Calculated properties

When a neutral O vacancy (next to 1 W) in hexagonal tungstic oxide [P63/mcm] (periodic cell with 24 atoms) is calculated with LDA, the maximum local spin moment is 0.000 μ_B.